DFT (PBEsol) gives osarsite (AsOsS) an average of the 7 shortest interatomic distances from the Os site of 2.463 Å.